- amorphous InGaZnO4 (cooled at 270 K/ps), O atom (bonded to 2 In and 1 Ga; 3.20 Å from the defect) at interstitial H (charge +1; as a hydroxyl; nearest metals Ga at 2.4 Å, Ga at 2.6 Å, In at 2.7 Å, In at 2.8 Å and Ga at 2.9 Å): HSE06 on r2SCAN geometries (remark: such values missed their lab check; a learned potential made the glass; the sign means little, as η is near 1) ¹⁷O quadrupole coupling C_Q (eQV_zz/h) 4.69 MHz